Calculated properties

MgV2HfO6 [R3]
functional: PBE0-1/3
remark: doubtful
calculated maximum gap around the Fermi energy: 4.405 eV

AgGaP2Se4S2 [C2]
functional: HSE06+D3
avg. NN distance (S): 2.018 Å
avg. NN distance (Se): 2.193 Å

BeZn2STe2 [P63mc]
functional: SOGGA
lowest optical phonon frequency at Γ (imaginary shown as negative): 30.37 cm⁻¹

NiLa2 [C2/m], (110) facet, d_slab = 7.0 Å
functional: hybrid DFT (HSE06)
remark: doubtful: it includes the strain energy of another functional's geometry
surface energy γ: 0.75 J/m2

VPd12Ag3 [P4/mmm], neutral V-on-Ag antisite (site 1 of 2), 32-atom cell
functional: DFT (r2SCAN)
remark: doubtful: the cells may be in different spin or electronic states, so their differences needn't come from the stated change
density of states N(E) averaged over approximately E_F ± 0.4 eV: 0.988 states/eV per atom
cell spin magnetic moment: 4.178 μB

InZnAu14 [P4/mmm]
functional: OFR2
density of states N(E) averaged over approximately E_F ± 0.4 eV: 0.322 states/eV per atom

Pt5Co3 [Cmmm], neutral vacant platinum site (site 3 of 3), 32-atom supercell, Co-rich conditions
functional: MACE-MPA-0 (machine-learned potential)
formation energy: 1.60 eV

ScCaSb [I4/mmm]
functional: SevenNet-0 (machine-learned potential)
remark: without LO-TO splitting
top zone-centre optical mode: 172 cm⁻¹

BaPbHf2O6 [Imm2], N substituting for O (site 1 of 3), 1 in 18
functional: DD-PBE0
remark: doubtful: the run may have ended in a false, metastable or unconverged electronic or spin state
calculated maximum gap around the Fermi energy: 3.095 eV
calculated energy gap between occupied and unoccupied states: 0.051 eV
largest atomic spin magnetic moment: 0.711 μB

Ag4ScY [P4/mmm], (110) facet, d_slab = 10.1 Å
functional: DFT (LDA)
density of states N(E) averaged over approximately E_F ± 0.2 eV: 0.621 states/eV per atom

B5N4P [I-4], (100) facet, d_slab = 6.0 Å
functional: hybrid DFT (HSE06)
calculated electronic band gap: 2.25 eV

TiNb [Pm-3m]
functional: DFT (LDA)
density of states N(E) averaged over approximately E_F ± 0.2 eV: 2.012 states/eV per atom
average band velocity magnitude at E_F: 3.799 10⁵ m/s

FeRb3O3 [C2/m], tin on the iron site, 1 in every 6 substituted
functional: DD-r2SCANH
remark: doubtful
calculated maximum gap around the Fermi energy: 2.433 eV

CuMoNb2 [P4/mmm]
functional: DFT (PBEsol)
density of states N(E) averaged over approximately E_F ± 0.4 eV: 0.748 states/eV per atom

Zn3AuCa [I4mm], (100) facet, d_slab = 4.1 Å
functional: hybrid DFT (HSE06)
calculated electronic band gap: 0.00 eV

GaZn2Ti3 [C2/m], aluminum on the gallium site, 1 in every 6 substituted
functional: DFT (r2SCAN)
a-axis length: 3.995 Å
unit cell dimension b: 11.97 Å
unit-cell parameter c: 3.839 Å
average distance from the dopant site to its 12 nearest neighbors: 2.794 Å
volumetric strain based on volume per atom: 0.236 %

MgCd7SSe7 [P3m1], Zn substituting for Cd (site 6 of 7), 1 in 21
functional: DFT (r2SCAN)
calculated maximum gap around the Fermi energy: 1.258 eV
calculated energy gap between occupied and unoccupied states: 1.258 eV

ordered Hf2NiAs0.5P0.5 [P-1]
functional: r2SCAN+rVV10
remark: doubtful: it includes the strain energy of another functional's geometry
ΔE_f: -0.96 eV/atom

GaIn8Pt3 [Pm-3m]
functional: DFT (LDA)
density of states N(E) averaged over approximately E_F ± 0.4 eV: 0.345 states/eV per atom

PdRh4Ta5 [P4/mmm], (101) facet, d_slab = 11.2 Å
functional: DFT (r2SCAN)
workfunction: 4.09 eV

MgScPd5Pt [I212121]
functional: HSEsol
calculated electronic band gap: 0.00 eV

ZnNiIrSr [R3m], neutral vacant strontium site, 32 atoms per supercell
functional: r2SCAN+rVV10
density of states N(E) averaged over approximately E_F ± 0.4 eV: 0.639 states/eV per atom

YSeF [P4/nmm], (100) surface, 11.5 Å film
functional: SevenNet-0 (machine-learned potential)
surface energy γ: 0.63 J/m2

γ-MoCuO4 [P-1], indium on the copper site (site 2 of 3), 1 in every 6 substituted
functional: mBEEF
remark: doubtful: it includes the strain energy of another functional's geometry
substitutional energy: -1.75 eV

MgZnSe2 [Pmc21], P substituting for Se (site 2 of 2), 1 in 16
functional: r2SCAN+D3(BJ)
cell spin magnetic moment: 1 μB
largest atomic spin magnetic moment: 0.385 μB

In8AuPd6 [R-3], (0001) facet, d_slab = 11.0 Å
functional: DFT (r2SCAN)
workfunction: 4.22 eV

Zr3NbSe8 [R-3m], sheet, 2 layers
functional: rev-vdW-DF2
workfunction: 5.36 eV

B20 AlPt, silicon on the aluminum site, 1 in every 16 substituted
functional: DFT (PBEsol)
density of states N(E) averaged over approximately E_F ± 0.4 eV: 0.117 states/eV per atom

ordered Sn0.2Ge0.8Se0.6Te0.4 [Cm], neutral vacant selenium site (site 1 of 3), 30-atom cell, chemical potentials of the pure elements
functional: hybrid DFT (HSE06)
remark: doubtful: it includes the strain energy of another functional's geometry
formation energy: 2.20 eV

Al7Ag5Y [C2], gallium on the aluminum site (next to 6 Ag, 7 Al and 1 Y), 1 in every 14 substituted
functional: DFT (PBEsol)
substitutional energy: -0.02 eV

ZnIr6Ti5 [Immm], (001) facet, d_slab = 12.3 Å
functional: optPBE-vdW
density of states N(E) averaged over approximately E_F ± 0.2 eV: 0.825 states/eV per atom

Cr2Pd2Ag3Au [Fmmm]
functional: SevenNet-l3i5 (machine-learned potential)
remark: doubtful: it relaxed to a cell whose proportions differ from the given one's by over 8%
bulk elastic modulus: 114 GPa